At the DFT-r2SCAN level, Y₂CrPt₉ [P4/mmm, #123] shows a theoretical band gap including spin-orbit coupling of 0.00 eV.

At the DFT-r2SCAN level, Zr₈MnGa₂ [Immm, #71] shows an occupation n_4p per Ga atom of 2.5 and a band center ε_4p − EF of occupied Ga states of -2.28 eV.

According to r2SCAN + SOC, GeSeS [Pmm2] has a spin-orbit-induced spin splitting in the valence band of 2 meV, a valence-band spin-splitting constant of 0.08 eV Å, a SOC-induced conduction-band spin splitting of 1 meV and a spin-splitting strength α in the conduction band of 0.09 eV Å.

At the DFT-r2SCAN level, Hf₄Al₂CN [P3̄m1, #164] shows a PDOS(EF) of hafnium 5d orbitals per eV per atom of Hf of 0.58, a PDOS(EF) of aluminum 3p orbitals per eV per atom of Al of 0.16, a PDOS(EF) of carbon 2p orbitals per eV per atom of C of 0.048 and a PDOS(EF) of nitrogen 2p orbitals per eV per atom of N of 0.042.

According to r2SCAN+rVV10, MgTe [P63/m] has an E_form of -0.9 eV/atom. As measured, MgTe (wurtzite, P63mc) has a formation enthalpy of -209.2 kJ/mol (298 K).

At the r2SCAN+U shifted to the HSE06 gap level, Gd₄Cr₄O₁₁ [P1, #1] shows a refractive index n (λ → ∞) of 2.32, a high-frequency dielectric constant ε∞ of 5.40, a 589 nm refractive index of 2.49, a birefringence in the long-wavelength limit of 0.200, a double refraction for 589 nm light of 0.407 and a direct optical absorption onset E_onset at 1 μm⁻¹ of 2.63 eV.

According to DFT-r2SCAN, Sr₂Pt₃Al₄Ge [P4̄m2, #115] has a width of the photon-energy range with hyperbolic dispersion of 0.00 eV and a mean imaginary dielectric constant ε₂ due to interband transitions at wavelengths of 800 to 2500 nm of 35.

According to DFT-r2SCAN, sodalite-type Ca₄Al₆WO₁₆ [I4̄3m, #217] has a formation energy relative to the convex hull of 53 meV atom⁻¹, an atomization energy per atom of 6.26 eV/atom, a density ρ of 3.08 g/cm3 and a SOC-corrected formation energy of -3.172 eV/atom.

At the r2SCAN+rVV10 level, BaSrAs [F4̄3m, #216] shows a mean Bader effective charge QB of Ba of 1.06 e, a mean Bader effective charge QB of Sr of 1.27 e and a mean Bader effective charge QB of As of -2.32 e.

At the DFT-r2SCAN level, SrZn₁₁ [I4₁/amd, #141] shows a resistivity × MFP, worst axis of 27.4 ×10⁻¹⁶ Ω m².

At the DFT-r2SCAN level, CeGdCu₂O₂Se₂ [P4mm, #99] shows an on-site magnetic moment m_Ce of -0.92 μ_B and an on-site magnetic moment m_Gd of 6.84 μ_B.

At the DFT-r2SCAN level, Mg2Co5AlB2 [P4/mbm] shows a free-carrier plasma energy without interband screening of 3.50 eV, an unscreened plasma energy (minimum over polarisation directions) of 2.59 eV, a first (lowest) plasmon energy of 16.28 eV, a plasmonic quality factor −ε1/ε2 at 633 nm of 0.02, a solar energy absorption of an opaque layer of 46 % and a visible light transmittance of a 10 nm film of 32 %.